Simulation summary

Formula	Space group	Method	Density of states within about 0.2 eV of the Fermi level [states/eV per atom]
AgCu₃Au₃	I4mm, no. 107	HSE06	0.222